We ran PBEsol on r2SCAN+rVV10 geometries on Ge-substituted rutile TiO₂ (1 Ge_Ti per 16-f.u. cell) (stress-free, space group Fmmm, the ideal rutile cell's axes a ≤ b) (remark: not checked against measurements) and found that its mean Born effective charge of O along a is -3.03 e, its mean Born effective charge of O along b is -3.03 e and its mean Born effective charge of O along c is -3.68 e.

We ran RPBE on rescaled rev-vdW-DF2 geometries on H out-diffusion at the Mo(110) surface (1.8 H nm⁻², initial state: lowest-energy site 2.15–4.3 Å deep, final state: lowest-energy site ≤ 2.15 Å deep) and found that its overall barrier (without zero-point energy) is 0.35 eV.

When an AB-type thermal ALD process (A = TiBr₄, B = SiH₂I₂) for TiSi₂ on Si-terminated TiSi₂(111) in the C54 structure (doses: 10 Pa for 2 s then 100 Pa for 10 s, with 5 s purges) is calculated with a mean-field microkinetic model on rev-vdW-DF2 (worse than guessing on published processes) (remark: this model missed its lab check; saturation is unsure, as dense layers rebuild the surface; no growth of TiSi2; that may be false, as this functional puts deposition too far uphill), the net Si growth per cycle (100 °C) is 0.00 atoms/nm², the net Ti growth per cycle (100 °C) is 0.00 atoms/nm², the net Si growth per cycle (200 °C) is 0.011 atoms/nm², the net Ti growth per cycle (200 °C) is 0.0055 atoms/nm², the net Si growth per cycle (300 °C) is 0.0098 atoms/nm² and the net Ti growth per cycle (300 °C) is 0.00 atoms/nm².

When a surface Ru atom (bonded to 9 Ru, and to I of the adsorbate; level with the adsorbate-free surface's top heavy atom; one of 3 alike) beside intact adsorbed EtI on bare Ru(0001) (coverage 0.99 per nm²) is calculated with PBEsol ΔSCF on r2SCAN+rVV10 geometries (remark: its lab check passed, but had no case like this; at best metastable, as a reacted form is lower), the core-level Ru 3d5/2 binding energy (from the Fermi level, calibrated to one measured line) is 279.72 eV and the core-level Ru 3d5/2 binding-energy shift (relative to the substrate's own line) is -0.28 eV.